Q: What does r2SCAN+SOC give for ordered BeHg$_{0.5}$Zn$_{0.5}$S$_{2}$ (space group Cm)?
A: The calculated minimum vertical band gap is 2.193 eV.